First-principles data

* Ag16CdBe7Si8Te32 in #82: HSEsol total magnetic moment per atom 0.00 μB/atom
* ZrTiC2 in #166: DFT (PBEsol) mean atomic volume 11.3 Å^3/atom
* Mg2HgSe3 in #9: HSEsol mean atomic volume 26.6 Å^3/atom
* V9Mo in Cmmm: r2SCAN meta-GGA mean atomic volume 13.5 Å^3/atom